crystal, space group, functional, "single-axis rms displacement u_rms (In, 0 K) [Å]", "single-axis rms displacement u_rms (Se, 0 K) [Å]", "single-axis rms displacement u_rms (S, 0 K) [Å]"
In2Se2S, C2/m, r2SCAN+rVV10, 0.043, 0.045, 0.057